First-principles data

1. Hf3N5Zr2 in R-3m, #166: r2SCAN+rVV10 density of states within about 0.4 eV of the Fermi level 0.287 states/eV per atom
2. PtBiSb in R3: GGA-PBE density of states within about 0.4 eV of the Fermi level 0.290 states/eV per atom
3. Hf4N5Zr in I4/m, #87: GGA-PBEsol density of states within about 0.4 eV of the Fermi level 0.306 states/eV per atom
4. MoN2Nb in Pmm2, #25, Hf substitutional on Nb (Hf_Nb), on 1 of 8 sublattice sites: GGA-PBE density of states within about 0.4 eV of the Fermi level 0.381 states/eV per atom
5. Fe3MnNi4 in I4/mmm, #139: GGA-PBEsol density of states within about 0.4 eV of the Fermi level 1.014 states/eV per atom, spin polarisation near the Fermi level -18.19 %, largest spin moment on one atom 2.745 μB
6. WNbSe2Te2 in P3m1, neutral W-on-Nb antisite, 24-atom cell: optB88-vdW (remark: doubtful) density of states within about 0.4 eV of the Fermi level 0.348 states/eV per atom
7. N5Nb3Ta2 in P-6m2, #187: GGA-PBEsol density of states within about 0.4 eV of the Fermi level 0.103 states/eV per atom
8. fluorite-type NbH2 in Fm-3m, neutral H vacancy, 24-atom cell: r²SCAN density of states within about 0.4 eV of the Fermi level 0.333 states/eV per atom
9. HfTaAlC in P-3m1: GGA-PBE density of states within about 0.4 eV of the Fermi level 0.327 states/eV per atom
10. MoNbS4 in P-6m2, #187: PBE+D3(BJ) density of states within about 0.4 eV of the Fermi level 0.359 states/eV per atom
11. AsGaInN in R3m, #160, C substitutional on N (C_N), on 1 of 7 sublattice sites: GGA-PBE density of states within about 0.4 eV of the Fermi level 0.125 states/eV per atom
12. As2Ni2Sr in I4/mmm, #139, neutral vacant Sr site (Vac_Sr), 25-site supercell: GGA-PBE density of states within about 0.4 eV of the Fermi level 0.681 states/eV per atom
13. NbSe8TaW2 in Pmm2, #25, neutral Nb on the W site (Nb_W) (site 1 of 2), 24-site supercell: PBE+D3(BJ) (remark: doubtful) density of states within about 0.4 eV of the Fermi level 0.511 states/eV per atom
14. Co2FeNi4Pt in P-4m2, #115, neutral vacant Pt site (Vac_Pt), 32-site supercell: r2SCAN+rVV10 density of states within about 0.4 eV of the Fermi level 0.800 states/eV per atom, spin polarisation near the Fermi level -64.24 %, net spin moment of the cell 38.82 μB, largest spin moment on one atom 3.039 μB
15. CuPSr in P63/mmc, #194: GGA-PBE density of states within about 0.4 eV of the Fermi level 0.128 states/eV per atom
16. O8TaTiV2 in Pm, #6: r²SCAN density of states within about 0.4 eV of the Fermi level 0.264 states/eV per atom, spin polarisation near the Fermi level 99.92 %, largest spin moment on one atom 1.496 μB
17. AsPTa2 in Imm2, #44, Nb substitutional on Ta (Nb_Ta) (next to 2 As and 4 P), doped with 5.56% niobium: GGA-PBEsol density of states within about 0.4 eV of the Fermi level 0.192 states/eV per atom
18. AlBi2Cu12Zn in P-6m2, #187: GGA-PBEsol density of states within about 0.4 eV of the Fermi level 0.316 states/eV per atom, energy of mixing from Cu6AlBi and Cu6ZnBi in the P-6m2 structure -0.281 meV/atom
19. Hf5N6Zr in P-6m2, #187, B substitutional on N (B_N) (site 1 of 3), doped with 5.56% boron: r²SCAN density of states within about 0.4 eV of the Fermi level 0.234 states/eV per atom
20. Ag8FO3 in P-3m1, #164: r²SCAN density of states within about 0.4 eV of the Fermi level 0.419 states/eV per atom, energy of mixing from Ag2F and Ag2O in the P-3m1 structure -7.777 meV/atom
21. CN3Nb2Ta2 in P3m1, #156, neutral vacant N site (Vac_N) (site 1 of 3), 32-site supercell: GGA-PBEsol density of states within about 0.4 eV of the Fermi level 0.364 states/eV per atom
22. BaCa5 in C2/m: r2SCAN+SOC density of states within about 0.4 eV of the Fermi level 1.166 states/eV per atom
23. KO3W in Pm-3m, #221: GGA-PBEsol density of states within about 0.4 eV of the Fermi level 0.197 states/eV per atom
24. O10Ti5V in Amm2, #38, N substitutional on O (N_O) (site 1 of 6), doped with 5% nitrogen: vdW-DF-C09 density of states within about 0.4 eV of the Fermi level 0.532 states/eV per atom, spin polarisation near the Fermi level 20.66 %, net spin moment of the cell 4.994 μB, largest spin moment on one atom 1.948 μB
25. IrCo in R-3m, under -1.5% of biaxial strain in the (0001) plane ({111} on the underlying cubic axes): GGA-PBE (remark: not the ground state) density of states within about 0.4 eV of the Fermi level 1.381 states/eV per atom, spin polarisation near the Fermi level -12.82 %, largest spin moment on one atom 1.448 μB
26. HfNbCN in R3m: r²SCAN density of states within about 0.4 eV of the Fermi level 0.307 states/eV per atom
27. Al4Ni3Pt in P4/mmm, #123, Ag substitutional on Ni (Ag_Ni) (site 2 of 2), doped with 16.7% silver: SCAN density of states within about 0.4 eV of the Fermi level 0.348 states/eV per atom
28. cubic perovskite SrFeO3 in Pm-3m: GGA-PBE density of states within about 0.4 eV of the Fermi level 0.255 states/eV per atom, spin polarisation near the Fermi level -32.11 %, largest spin moment on one atom 2.875 μB; vs lab value: ordered moment 2.7 μB (cubic perovskite, for Fe, 77 K, stoichiometric, helical order)
29. Ge7Mo4Si in Pm, #6, Al substitutional on Ge (Al_Ge) (site 6 of 7), doped with 7.14% aluminum: GGA-PBEsol density of states within about 0.4 eV of the Fermi level 0.194 states/eV per atom
30. Hf2Si4TiZr in Pm, #6, As substitutional on Si (As_Si) (site 1 of 4), on 1 of 16 sublattice sites: GGA-PBE density of states within about 0.4 eV of the Fermi level 0.345 states/eV per atom
31. BrPPt in P3m1, #156, C substitutional on P (C_P), on 1 of 9 sublattice sites: rev-vdW-DF2 density of states within about 0.4 eV of the Fermi level 0.324 states/eV per atom
32. Nb2S3Te in P3m1, #156, neutral vacant Nb site (Vac_Nb) (6-fold site), 24-site supercell: PBE+D3(BJ) density of states within about 0.4 eV of the Fermi level 0.730 states/eV per atom